DFT results

Within HSE06 on r2SCAN geometries, an O atom (bonded to 1 In, 1 Ga and 2 Zn; 2.67 Å from the defect) at an O vacancy holding one H (charge +1; as H on metal; the missing O was bonded to 2 In, 1 Ga and 1 Zn; nearest metals Ga at 2.0 Å, In at 2.0 Å, In at 2.5 Å, Zn at 2.8 Å and Zn at 3.5 Å) in low-density a-InGaZnO₄ (ρ = 4.75 g/cm³) (remark: such values missed their lab check; a learned potential made the glass; the sign means little, as η is near 1) is found to have a ¹⁷O quadrupolar coupling constant C_Q of 2.45 MHz.
An O atom (bonded to 4 In; 3.57 Å from the defect) at an O vacancy (charge +2; the missing O was bonded to 3 In; nearest metals In at 2.1 Å, In at 2.5 Å, In at 3.3 Å, In at 3.4 Å and In at 3.5 Å) in In₂O₃ (amorphous) was studied in LAK on r2SCAN geometries (remark: such values missed their lab check; a learned potential made the glass; includes a lasting rearrangement of the glass), where its ¹⁷O quadrupolar coupling constant C_Q equals 1.45 MHz.